Calculated properties

With hybrid DFT (HSE06), we obtain for monoclinic ordered Mg0.6Zn0.4S0.2Se0.8 (C2, no. 5) (remark: doubtful: it includes the strain energy of another functional's geometry) a mixing enthalpy with respect to I-4 Zn5SSe4 and I-4 Mg5SSe4 of 10.15 meV atom⁻¹.